| Compound | Space group | System | Method | Remark | Principal ¹⁷O hyperfine value (smallest in size) [MHz] | Principal ¹⁷O hyperfine value (middle in size) [MHz] | Principal ¹⁷O hyperfine value (largest in size) [MHz] | Core-polarization part of the isotropic ¹⁷O hyperfine coupling [MHz] |
|---|---|---|---|---|---|---|---|---|
| α-aluminium oxide | R-3c, No. 167 | (Si_Al + Y_Al) complex, charge 0, spin 1/2, about C3 symmetry, nucleus: O with 2 Al at 1.77 to 1.79 Å and 1 Y at 2.17 Å, 2.35 Å from the atom with the most spin, mean of 3 alike | DFT-HSE06 | this charge is never the stable one | -66.9 | -67.3 | -114 | 11.8 |
| zircon-type ZrSiO4 | - | (Y_Zr + Y_Zr) complex, charge -1, spin 1/2, about Cs symmetry, nucleus: O with 1 Si at 1.68 Å and 2 Y at 2.34 to 2.47 Å, with the most spin | DFT-HSE06 | - | 74.1 | 75.5 | -279 | 98.6 |
| monoclinic ZrO2 | P21/c | F on O's site next to Sc on Zr's site, charge +1, spin 1/2, on the O site with 3 Zr at a mean 2.09 Å, about C1 symmetry, nucleus: O with 3 Zr at 2.04 to 2.22 Å, 2.69 Å from the atom with the most spin | DFT-HSE06 | - | -0.44 | -0.93 | -33.7 | 9.31 |
| monoclinic hafnium dioxide | P2_1/c, No. 14 | (F_O + Nb_Hf) complex, charge +1, spin 1/2, on the O site with 3 Hf at a mean 2.08 Å, about C1 symmetry, nucleus: O with 1 Nb at 2.14 Å and 3 Hf at 2.14 to 2.26 Å, 2.14 Å from the atom with the most spin | DFT-HSE06 | - | 3.55 | 5.60 | -8.44 | 1.69 |